First-principles data

Within r2SCAN+rVV10, a single Ru adatom at a square-microfacet (A-type) step on Ru(0001) with Cu occupying every third site along its edge (remark: this method missed its lab check on metal adatoms; the slab's magnetism may be an artefact; the added element's arrangement is assumed) is found to have an adsorption energy of the adatom attached to the step from the lower terrace, free-atom reference (negative = bound) of -6.333 eV.
Within LAK on r2SCAN geometries, Ge:N (Fd-3m, [N] = 8.1×10²⁰ cm⁻³, 1.85% of Ge sites) (periodic charge-neutral doping, pristine r2SCAN lattice constants, SOC not included, using the L-valley conduction band edge) (remark: not checked against measurements; one dopant per cell can't show mixed charge states) is found to have a number of itinerant carriers in the host bands per dopant of 0.00.
An O atom (bonded to 2 Ga; to 3 Ga without the defect; 3.15 Å from the defect) at an O vacancy (charge +2; the missing O was bonded to 1 Ga and 2 Zn; nearest metals Ga at 2.5 Å, Zn at 2.8 Å, Zn at 2.9 Å, In at 3.0 Å and Ga at 3.7 Å) in amorphous InGaZnO4 with a low mass density of 4.75 g cm⁻³ was studied in r2SCAN (remark: such values missed their lab check; a learned potential made the glass), where its ¹⁷O C_Q equals -6.79 MHz and its quadrupolar asymmetry parameter ηQ equals 0.29.
An H atom (neighbours Zn at 1.64 Å (which has 3 O), Zn at 1.73 Å (3 O); nearest O at 2.58 and 2.68 Å) at an O vacancy holding one H (charge 0; as H on metal; the missing O was bonded to 1 In and 3 Zn; nearest metals In at 1.9 Å, Zn at 1.9 Å, In at 2.4 Å, In at 2.6 Å and Zn at 3.2 Å) in amorphous oxide of In and Zn in the atomic ratio 1:2 was studied in HSE06 on r2SCAN geometries (remark: not checked against measurements; a learned potential made the glass; it may ionize in a larger cell; this form is never the stable one in HSE06), where its Fermi contact term of the ¹H hyperfine interaction equals 8.8 MHz, its principal hyperfine parameter Aii of ¹H (smallest in magnitude) equals 7.7 MHz, its ¹H hyperfine coupling tensor principal component (intermediate in magnitude) equals 7.9 MHz and its ¹H hyperfine coupling tensor principal component (largest in magnitude) equals 10.7 MHz.
An In atom (neighbours O at 2.08, 2.13, 2.15, 2.25 and 2.27 Å; nearest metal Ga at 2.85 Å; 2.31 Å from the defect) at an O vacancy (charge +1; the missing O was bonded to 1 In, 2 Ga and 1 Zn; nearest metals Ga at 1.8 Å, In at 2.3 Å, Zn at 2.7 Å, Ga at 2.8 Å and Zn at 3.2 Å) in amorphous In-Ga-Zn oxide (In:Ga:Zn = 1:4:1) was studied in r2SCAN (remark: not checked against measurements; a learned potential made the glass; this method's Ga and In couplings were 30 to 70% too small in two measured radicals; the isotropic part lacks core polarization; this form is never the stable one in HSE06), where its A_iso(¹¹⁵In) equals 999 MHz, its smallest-magnitude principal value of the ¹¹⁵In hyperfine tensor equals 964 MHz, its ¹¹⁵In hyperfine interaction along the principal axis of second-strongest coupling equals 968 MHz and its principal ¹¹⁵In hyperfine coupling constant of greatest magnitude equals 1067 MHz.
Within ωB97M-V//ωB97X-D3(BJ), gas-phase MoF2(OH) fragmentation yielding MoF2 and OH (remark: not checked against measurements) is found to have a 0 K bond dissociation energy of 4.42 eV.
Within rev-vdW-DF2, CH3CHO adsorbed on the Mo(110) surface is found to have a ZPE change on adsorption of 0.01 eV, a net Bader charge of the adsorbate of -0.97 e, a Δφ on adsorption at 1.12 nm² per adsorbate of -0.33 eV and an ω_max of the adsorbate (harmonic) of 3023 cm^-1.
gaseous SeF5⁻ (singlet, anion of: selenium pentafluoride) was studied in ωB97X-D3(BJ), where its ZPVE equals 0.295 eV, its lowest vibrational frequency in the harmonic approximation equals 200 cm^-1 and its highest harmonic frequency equals 696 cm^-1.
Within rev-vdW-DF2, C_W in W(100) (site depth 4.6 Å) (off-site relaxation of C) (remark: this method missed its lab check on pure metals) is found to have a ΔEf(C_W) vs. CH4(g) − 2 H2(g) and solid W of 4.04 eV.
A Cl atom (in Cl3Hf; bonded to Hf, and to Al of the surface; Cl-Hf 2.67 Å, Cl-surface Al 2.30 Å) of the adsorbed product of the step HfCl4 → HfCl3* + Cl* on clean (0001)-oriented α-Al2O3 surface (adsorption density 0.73 nm⁻²) was studied in r2SCAN ΔSCF on r2SCAN+rVV10 geometries (remark: not checked against measurements; the product may have lower forms), where its Cl 2p3/2 core-electron binding energy shift (ΔCEBE) relative to Cl bound to Hf in an isolated HfCl4 molecule equals -1.94 eV, its ΔBE_initial(Cl 2p3/2) vs. Cl bonded to Hf in HfCl4(g) equals -1.10 eV and its final-state term of ΔBE(Cl 2p3/2) vs. gas-phase HfCl4 (reference Cl bonded to Hf) equals -0.84 eV.
A Si atom (in F2Si; bonded to 2 F, and to 2 Si of the surface) of reacted SiF2 (inserted into a surface Si-Si bond) on 2×1-reconstructed Si(100) slab with both atoms of every dimer singly H-terminated (adsorption density 0.85 nm⁻²) was studied in PBEsol ΔSCF on r2SCAN+rVV10 geometries (remark: not checked against measurements; other products may be lower), where its Si 2p3/2 CLS relative to Si coordinated to 2 F in an isolated SiF2 molecule equals -4.00 eV.
orthorhombic BaIn2 (#74) (r2SCAN-relaxed structure, a < b < c) was studied in r2SCAN+SOC, where its G/A (ballistic) across (111) equals 0.132 ×10¹⁵ S/m².
Co substituting for Ti at the (011) twin boundary in C54 TiSi2 (0.88 solute atoms per nm², with a the shortest axis and c the longest) was studied in LAK + Landauer transport (remark: the same calculation in r2SCAN missed its lab check on pure metals' clean boundaries; the solute hardly binds there; the solute's site lies off the boundary plane; may not be converged), where its excess specific resistance relative to the clean boundary equals 0.58 fΩ m², its areal resistance equals 1.39 fΩ m², its electron reflection coefficient R (mean) equals 46.2 % and its specific Landauer conductance (per unit area) equals 0.3312 ×10¹⁵ S/m².
Within ωB97X-D3(BJ), gaseous Hf(OSi(OSiH3)3)(CH3)Cp2 is found to have a molecular dipole moment of 3.29 D.
CH2C(O)CCO(a) → CHC(O)CCO(a) + H(a) on the Ir(211) facet was studied in r2SCAN+rVV10//rev-vdW-DF2 (remark: not checked against measurements), where its energy of reaction with all species adsorbed separately equals -0.22 eV.
Within ωB97X-D3(BJ), the transition state for the gas-phase abstraction reaction Zn(CH3)2 + H → Zn(CH2)(CH3) + H2 (on the doublet potential energy surface) is found to have a magnitude of the imaginary vibrational frequency of 1384 cm^-1, a Hirshfeld charge of the first reactant fragment of 0.04 e and a sum of atomic spin populations over the first reactant of 0.59.